compound	system	theory	migration barrier for interstitial Li along the easiest path, by a learned potential [eV]
eskolaite (chromium(III) oxide)	ion: Li, by: interstitial, directions: 1	a learned potential (on structures that it relaxed and DFT didn't)	2.41